DFT results

HSE06 gives Cu_Pt (site 2 of 2) in D024 Pt₃Ti (P6₃/mmc) (1-in-24 replacement) a density of states N(E) averaged over approximately EF ± 0.4 eV of 0.291 states/eV per atom.

PBEsol gives the (101̄0) GeSi₂Ti₃Zr₃ surface (P6̄2m) (6.1 Å thick film) a density of states N(E) averaged over approximately EF ± 0.2 eV of 1.539 states/eV per atom.

HSE06+D3(BJ) predicts that a neutral S-on-As antisite (next to 3 Se) in As2SSe2 (P-1) (50-atom cell) has a computed largest energy gap near the Fermi level of 0.900 eV and a computed gap between the highest occupied and lowest unoccupied levels of 0.000 eV. Experiment gives undoped As2SSe2 (amorphous) an optical gap of 1.62 eV (298 K, glass; edge at 15% transmission, 0.178 cm thick (absorption about 8 cm-1), optical transmission).

PBEsol gives V_B (q = 0) (site 1 of 2) in B₃Ca₄O₁₀Sm (Cm) (36 atoms per supercell, pure elements as reference) a formation energy of 8.36 eV.

PBEsol predicts that the (0 1 0) ordered Hf₀.₅Zr₀.₅Ge surface (Pmc2₁) (10.7 Å thick film) has a density of states N(E) averaged over approximately EF ± 0.2 eV of 0.759 states/eV per atom.

HSE06 gives Ca_Mg in zinc-blende magnesium selenide (F4̄3m) (1-in-27 replacement) (remark: doubtful: it includes the strain energy of another functional's geometry) an energy of substitution of -0.79 eV.

HSE06 gives the (1 0 0) AlCuNb surface (I4mm) (7.2 Å thick film) a computed E_gap of 0.00 eV.

HSE06 predicts that As_Pd (q = 0) in As₂La₂Pd (P6₃/mmc) (periodic cell with 30 atoms) has a density of states N(E) averaged over approximately EF ± 0.4 eV of 0.202 states/eV per atom.

r2SCAN gives Sn_Nb in D022 niobium trialuminide (I4/mmm) (1-in-9 replacement) a density of states N(E) averaged over approximately EF ± 0.4 eV of 0.274 states/eV per atom.

r2SCAN+rVV10 predicts that the (1 0 0) Ir₃Y surface (C2/m) (4.3 Å thick film) has a surface energy of 2.41 J m⁻².

LDA predicts that the (100) surface of Ru2Co3 (C2/m) (10.9 Å film) has a net spin moment of 0.65 μ_B/atom.

HSE06 gives NbRu₂Ta₂W (Cmmm) a computed E_gap of 0.00 eV.

r2SCAN predicts that the (100) surface of Ru3Rh (Imm2) (4.0 Å film) has a surface energy of 3.18 J m⁻².

HSE06 gives the (1 0 0) Hf₅N₅Ti surface (C2/m) (14.1 Å thick film) (remark: doubtful: it includes the strain energy of another functional's geometry) a surface energy of 2.95 J m⁻².

r2SCAN gives the (1 1 0) Cu₄Pd₄Pt surface (I4/mmm) (11.4 Å thick film) a surface energy of 1.67 J m⁻².

PBEsol gives CoPd₅ (Cmmm) an incompressibility of 205 GPa.

PBEsol gives the (0 1 0) GeRhSc surface (Pnma) (6.2 Å thick film) a WF of 4.23 eV.

LDA predicts that Sn_Se (next to 1 Ti and 2 Zr) in ordered Zr₀.₅Ti₀.₅Se₂ (P2/m) (1-in-16 replacement) has a density of states N(E) averaged over approximately EF ± 0.4 eV of 0.545 states/eV per atom.

r2SCAN predicts that the (1 0 0) Au₂Pd₅Sb surface (I4/mmm) (8.2 Å thick film) has a WF of 4.93 eV.

HSE06 gives Ge_Ga in GaLaMgPd₂ (I4̄m2) (1-in-5 replacement) a density of states N(E) averaged over approximately EF ± 0.4 eV of 0.487 states/eV per atom.

rMS-RPBEl predicts that GaRh₃ (I4/mmm) has a density of states N(E) averaged over approximately EF ± 0.2 eV of 0.644 states/eV per atom and a Fermi-surface average of vF of 2.571 10⁵ m/s.

HSE06 gives AgCNO (P2₁/m) a computed largest energy gap near the Fermi level of 3.429 eV and a computed gap between the highest occupied and lowest unoccupied levels of 3.429 eV.

DD-r2SCANH gives Se_Cl in Br₅ClRb₂Zr (I4mm) (1-in-4 replacement) a net magnetic moment of the simulation cell (spin only) of 1 Bohr magnetons and a maximum local spin moment of 0.518 Bohr magnetons.

HISS predicts that In₂OTi₆ (Fm3̄m) has a computed E_gap of 0.31 eV.